| Compound | System | Theory | Remark | Root-mean-square radius of the extra electron's orbital in the relaxed anion [Å] |
|---|---|---|---|---|
| gaseous SnHEt3 | name: triethylhydridotin | ωB97M-V//ωB97X-D3(BJ) | the ion is at best metastable | 2.4 |